Simulation summary

formula; system; theory; remark; isotropic ²⁷Al HFCC [MHz]; ²⁷Al anisotropic hyperfine constant b (A∥ = a + 2b) [MHz]
aluminum nitride (AlN); complex of substitutional Sc on the Al site and substitutional Li on the Al site (ScAl–LiAl), charge +1, spin 3/2, about Cs symmetry, nucleus: Al with 4 N at 1.87 to 1.89 Å, 3.81 Å from the atom with the most spin, mean of 2 alike; r2SCAN on HSE06 geometries; the isotropic part lacks core polarization; -8.53; 0.31